Computed values

We ran r2SCAN on WV4Ti(011) (C2/m) and found that its vacuum work function is 3.7 eV. When Ru5CoSc6(011) (Immm) is calculated with r2SCAN, the vacuum work function is 3.5 eV. When Al5GaFe6(10-2) (C2/m) is calculated with r2SCAN, the vacuum work function is 4.6 eV. We ran r2SCAN on the (20-1) surface of U2CoGe2 (C2/m) and found that its vacuum work function is 3.1 eV. When Ru2Y(10-11) (P63/mmc) is calculated with r²SCAN+rVV10, the vacuum work function is 3.3 eV. When Au4Cu(0001) (R-3m) is calculated with r2SCAN, the vacuum work function is 5.2 eV. We ran r2SCAN on ZnTa4B(001) (P4/nbm) and found that its vacuum work function is 4.7 eV. When Zn4Mg6Ba(11-20) (P-6m2) is calculated with r2SCAN, the vacuum work function is 3.2 eV.